{"compound": "Ir3La2RhSi4", "space_group": "#21", "system": "arsenic dopant on a silicon site (next to 4 Ir and 1 Si), on 1 of 12 sublattice sites", "method": "HSE06", "density of states within about 0.4 eV of the Fermi level [states/eV per atom]": 0.264}
{"compound": "full-Heusler AlCo2Fe", "system": "iridium dopant on a cobalt site, on 1 of 16 sublattice sites", "method": "PBEsol", "density of states within about 0.4 eV of the Fermi level [states/eV per atom]": 0.475, "spin polarisation near the Fermi level [%]": -11.33, "net spin moment of the cell [μB]": 39.46, "largest spin moment on one atom [μB]": 2.765}
{"compound": "IrSn2Zr6", "space_group": "#189", "system": "arsenic dopant on a tin site, on 1 of 6 sublattice sites", "method": "r²SCAN", "density of states within about 0.4 eV of the Fermi level [states/eV per atom]": 0.899}
{"compound": "ordered Ta0.375Nb0.625P", "space_group": "#8", "system": "neutral phosphorus antisite on the niobium site (site 2 of 5), 32 atoms/cell", "method": "PBEsol", "density of states within about 0.4 eV of the Fermi level [states/eV per atom]": 0.348}
{"compound": "Cu4Si4YZr", "space_group": "#123", "system": "iron dopant on a copper site, Fe doping level: 25%", "method": "HSE12s", "density of states within about 0.4 eV of the Fermi level [states/eV per atom]": 0.251, "spin polarisation near the Fermi level [%]": -24.10, "net spin moment of the cell [μB]": 2.066, "largest spin moment on one atom [μB]": 2.607}
{"compound": "Bi4MgRh2", "space_group": "#166", "system": "lead dopant on a magnesium site, on 1 of 4 sublattice sites", "method": "rev-vdW-DF2", "density of states within about 0.4 eV of the Fermi level [states/eV per atom]": 0.516}
{"compound": "CHf2N2Zr", "space_group": "#12", "system": "oxygen dopant on a nitrogen site, on 1 of 10 sublattice sites", "method": "r2SCAN+rVV10", "density of states within about 0.4 eV of the Fermi level [states/eV per atom]": 0.256}
{"compound": "As4Ca2NbNi3", "space_group": "#21", "method": "r2SCAN+SOC", "density of states within about 0.4 eV of the Fermi level [states/eV per atom]": 0.468}
{"compound": "Ru7Si6Zr4", "space_group": "#229", "system": "hafnium dopant on a zirconium site, on 1 of 8 sublattice sites", "method": "OFR2", "density of states within about 0.4 eV of the Fermi level [states/eV per atom]": 0.641}
{"compound": "MgCdSc3Ag", "space_group": "I4/mmm", "method": "AM05", "density of states within about 0.4 eV of the Fermi level [states/eV per atom]": 1.053}
{"compound": "S3SeV3", "space_group": "#8", "method": "r²SCAN", "remark": "doubtful: the cells may be in different spin or electronic states, so their differences needn't come from the stated change", "density of states within about 0.4 eV of the Fermi level [states/eV per atom]": 0.503, "spin polarisation near the Fermi level [%]": 73.68, "largest spin moment on one atom [μB]": 2.246, "energy of mixing from V3Se4 and V3S4 in the C2/m structure [meV/atom]": -30.25}
{"compound": "AuBi", "space_group": "P63/mmc", "method": "r²SCAN", "density of states within about 0.4 eV of the Fermi level [states/eV per atom]": 0.378}